Computed values

## wurtzite aluminum nitride (P6$_3$mc), (B$_\text{Al}$ + B$_\text{Al}$) complex, charge +1, spin 1/2, about C1 symmetry, nucleus: Al with 4 N at 1.85 to 1.96 Å, 1.96 Å from the atom with the most spin
PBEsol on HSE06 geometries results
remark: the isotropic part lacks core polarization
isotropic ²⁷Al HFCC: -20.3 MHz
axial part b of the aluminum-27 hyperfine interaction (A∥ = A$_{iso}$ + 2b): 0.88 MHz

## θ-Al2O3 (C2/m), vacancy of O next to a vacancy of O, charge +1, spin 1/2, on the O site with 3 Al at a mean 1.83 Å and the O site with 3 Al at a mean 1.79 Å, about C1 symmetry, nucleus: Al with 5 O at 1.83 to 1.96 Å, 3.23 Å from the atom with the most spin
HSE06 results
remark: this charge is never the stable one; the isotropic part lacks core polarization
isotropic ²⁷Al HFCC: 31.3 MHz
axial part b of the aluminum-27 hyperfine interaction (A∥ = A$_{iso}$ + 2b): 3.35 MHz